When K3BAs2 [C2/c] is calculated with r2SCAN+rVV10, the min. optical phonon freq. (Γ point) is 56 cm^-1 and the highest optical phonon frequency for q → 0 including the nonanalytic term is 1029 cm^-1.
When Sc2SrSe4 [P2/m, #10] is calculated with r2SCAN+rVV10, the min. optical phonon freq. (Γ point) is 71 cm^-1 and the highest optical phonon frequency for q → 0 including the nonanalytic term is 315 cm^-1.
We ran r2SCAN+rVV10 on Bi2CsClF6 [Imm2, #44] and found that its min. optical phonon freq. (Γ point) is 35 cm^-1, its highest optical phonon frequency for q → 0 including the nonanalytic term is 491 cm^-1 and its mean polar phonon frequency is 112 cm^-1.
When potassium tetrafluoroborate [I-42m, #121] is calculated with r2SCAN+rVV10, the min. optical phonon freq. (Γ point) is 57 cm^-1 and the highest optical phonon frequency for q → 0 including the nonanalytic term is 1139 cm^-1.
When NbK3Te3Se [Pnma, #62] is calculated with r2SCAN+rVV10, the min. optical phonon freq. (Γ point) is 28 cm^-1 and the highest optical phonon frequency for q → 0 including the nonanalytic term is 330 cm^-1.
When CaCd2P2 [P-3m1] is calculated with r2SCAN+rVV10, the min. optical phonon freq. (Γ point) is 78 cm^-1, the highest optical phonon frequency for q → 0 including the nonanalytic term is 315 cm^-1 and the mean polar phonon frequency is 202 cm^-1.
When GaLaN2 [I-42d, #122] is calculated with r2SCAN+rVV10, the min. optical phonon freq. (Γ point) is 130 cm^-1, the highest optical phonon frequency for q → 0 including the nonanalytic term is 670 cm^-1 and the mean polar phonon frequency is 202 cm^-1.
When NaMgBO3 [C2/c] is calculated with r2SCAN+rVV10, the min. optical phonon freq. (Γ point) is 85 cm^-1 and the highest optical phonon frequency for q → 0 including the nonanalytic term is 1421 cm^-1.
We ran r2SCAN+rVV10 on Pb3IF5 [P4/nmm, #129] and found that its min. optical phonon freq. (Γ point) is 20 cm^-1, its highest optical phonon frequency for q → 0 including the nonanalytic term is 336 cm^-1 and its lowest principal static relative permittivity is 14.74.
We ran r2SCAN+rVV10 on Cs2TeS2 [Cmc21] and found that its min. optical phonon freq. (Γ point) is 34 cm^-1 and its highest optical phonon frequency for q → 0 including the nonanalytic term is 346 cm^-1.
We ran r2SCAN+rVV10 on copper cadmium germanium sulfide [Pc, #7] and found that its min. optical phonon freq. (Γ point) is 51 cm^-1 and its highest optical phonon frequency for q → 0 including the nonanalytic term is 392 cm^-1.
When ZnCu2Cl4 [I-42m, #121] is calculated with r2SCAN+rVV10, the min. optical phonon freq. (Γ point) is 54 cm^-1, the highest optical phonon frequency for q → 0 including the nonanalytic term is 300 cm^-1 and the mean polar phonon frequency is 101 cm^-1.
We ran r2SCAN+rVV10 on CaBa2I3Cl3 [P31m, #157] and found that its min. optical phonon freq. (Γ point) is 61 cm^-1, its highest optical phonon frequency for q → 0 including the nonanalytic term is 241 cm^-1 and its mean polar phonon frequency is 101 cm^-1.
We ran r2SCAN+rVV10 on TlSbO3 [P-31c] and found that its min. optical phonon freq. (Γ point) is 28 cm^-1 and its highest optical phonon frequency for q → 0 including the nonanalytic term is 663 cm^-1.
We ran r2SCAN+rVV10 on Rb2SiSb2 [Ibam, #72] and found that its min. optical phonon freq. (Γ point) is 46 cm^-1 and its highest optical phonon frequency for q → 0 including the nonanalytic term is 364 cm^-1.
When ZnBa2As2 [Ibam, #72] is calculated with r2SCAN+rVV10, the min. optical phonon freq. (Γ point) is 67 cm^-1 and the highest optical phonon frequency for q → 0 including the nonanalytic term is 200 cm^-1.
We ran r2SCAN+rVV10 on lanthanum fluoride [R-3c, #167] and found that its min. optical phonon freq. (Γ point) is 18 cm^-1 and its highest optical phonon frequency for q → 0 including the nonanalytic term is 481 cm^-1.
We ran r2SCAN+rVV10 on IrNaS2 [Fd-3m, #227] and found that its min. optical phonon freq. (Γ point) is 74 cm^-1 and its highest optical phonon frequency for q → 0 including the nonanalytic term is 373 cm^-1.
When defect chalcopyrite cadmium gallium selenide [I-4, #82] is calculated with r2SCAN+rVV10, the min. optical phonon freq. (Γ point) is 65 cm^-1 and the highest optical phonon frequency for q → 0 including the nonanalytic term is 274 cm^-1.
When CdPdBa2 [Amm2, #38] is calculated with r2SCAN, the min. optical phonon freq. (Γ point) is 43 cm^-1 and the maximum phonon frequency ω_max at the Gamma point (no NAC) is 121 cm^-1.
When thallium fluoride [Cmcm, #63] is calculated with r2SCAN+rVV10, the min. optical phonon freq. (Γ point) is 29 cm^-1, the highest optical phonon frequency for q → 0 including the nonanalytic term is 337 cm^-1 and the mean polar phonon frequency is 94 cm^-1.
When cesium hexafluorohafnate [P-3m1, #164] is calculated with r2SCAN+rVV10, the min. optical phonon freq. (Γ point) is 64 cm^-1 and the highest optical phonon frequency for q → 0 including the nonanalytic term is 586 cm^-1.
We ran r2SCAN+rVV10 on CsLaZnTe3 [Cmcm] and found that its min. optical phonon freq. (Γ point) is 22 cm^-1 and its highest optical phonon frequency for q → 0 including the nonanalytic term is 194 cm^-1.
We ran r2SCAN+rVV10 on Zn2NH2F3 [P2_1/m, #11] and found that its min. optical phonon freq. (Γ point) is 51 cm^-1, its highest optical phonon frequency for q → 0 including the nonanalytic term is 3536 cm^-1 and its mean polar phonon frequency is 115 cm^-1.
We ran r2SCAN+rVV10 on AlNaPo2 [I4/mcm, #140] and found that its min. optical phonon freq. (Γ point) is 49 cm^-1 and its highest optical phonon frequency for q → 0 including the nonanalytic term is 309 cm^-1.
When magnesium scandium selenide spinel is calculated with r2SCAN+rVV10, the min. optical phonon freq. (Γ point) is 69 cm^-1 and the highest optical phonon frequency for q → 0 including the nonanalytic term is 325 cm^-1.
We ran r2SCAN+rVV10 on NbS2Br2 [C2/m, #12] and found that its min. optical phonon freq. (Γ point) is 69 cm^-1 and its highest optical phonon frequency for q → 0 including the nonanalytic term is 595 cm^-1.
When hafnium carbodiimide [Pn-3m, #224] is calculated with r2SCAN+rVV10, the min. optical phonon freq. (Γ point) is 25 cm^-1 and the highest optical phonon frequency for q → 0 including the nonanalytic term is 2298 cm^-1.
We ran r2SCAN+rVV10 on MoWLu2N6 [Pc, #7] and found that its min. optical phonon freq. (Γ point) is 70 cm^-1 and its highest optical phonon frequency for q → 0 including the nonanalytic term is 948 cm^-1.
We ran r2SCAN+rVV10 on Li4NaI5 [Cmc2_1, #36] and found that its min. optical phonon freq. (Γ point) is 9 cm^-1 and its highest optical phonon frequency for q → 0 including the nonanalytic term is 334 cm^-1.
When Au3Cs3Sb2 [R-3m, #166] is calculated with r2SCAN+rVV10, the min. optical phonon freq. (Γ point) is 21 cm^-1 and the highest optical phonon frequency for q → 0 including the nonanalytic term is 191 cm^-1.
When GeOSe [Cmc2_1, #36] is calculated with r2SCAN+rVV10, the min. optical phonon freq. (Γ point) is 76 cm^-1 and the highest optical phonon frequency for q → 0 including the nonanalytic term is 907 cm^-1.